DFT results

Task: estimate the N12 result for tetragonal lithium aluminum iodide (LiAlI₄) (No. 82) (remark: doubtful: it relaxed to a cell whose proportions differ from the given one's by over 8%).
Answer: ΘD (elastic) 65.37 K

Q: What does DFT (PBEsol) give for monoclinic Zr₂V₂CN₃ (No. 6)?
A: The ΘD (elastic) is 752.0 K.

Task: estimate the GAM result for monoclinic Sr₄P₂ClBr (No. 10).
Answer: ΘD (elastic) 239.6 K

Task: estimate the DFT (PBEsol) result for orthorhombic TiNb₂MoN₄ (No. 25).
Answer: ΘD (elastic) 780.6 K

Q: What does DFT (PBEsol) give for monoclinic Cu₂HgSnSTe₂Se (No. 8)?
A: The ΘD (elastic) is 197.8 K.

Q: What does DFT (PBEsol) give for monoclinic Ga₃BNSb₃ (No. 8)?
A: The ΘD (elastic) is 236.4 K.

Task: estimate the DFT (PBEsol) result for monoclinic In₃P₂As (No. 8).
Answer: ΘD (elastic) 273.1 K

Q: What does DFT (PBEsol) give for orthorhombic Ru₅Cu₃ (No. 38)?
A: The ΘD (elastic) is 396.0 K.

Q: What does HSE06 hybrid DFT give for orthorhombic La₂Pt₂Al (No. 71)?
A: The ΘD (elastic) is 214.8 K.

Task: estimate the DFT-LDA result for orthorhombic anhydrous magnesium sulfate (MgSO₄) (No. 63).
Answer: ΘD (elastic) 645.9 K

Q: What does DFT (PBEsol) give for Pb3ZnS3Te (R3m)?
A: The ΘD (elastic) is 156.2 K.

Task: estimate the DFT (PBEsol) result for tetragonal Ti₂TaNi (No. 123) (remark: doubtful: it relaxed to a cell whose proportions differ from the given one's by over 8%).
Answer: ΘD (elastic) 268.9 K

Q: What does DFT-LDA give for hexagonal BaCuIn (No. 187)?
A: The ΘD (elastic) is 161.5 K.

Q: What does SG4 give for MgHgTe2 (P3m1)?
A: The ΘD (elastic) is 145.2 K.

Task: estimate the DFT (PBEsol) result for tetragonal MgHgZn₂Se₄ (No. 121).
Answer: ΘD (elastic) 216.8 K

Q: What does DFT (PBEsol) give for orthorhombic K₂NaLiZn₂Se₄ (No. 21)?
A: The ΘD (elastic) is 202.4 K.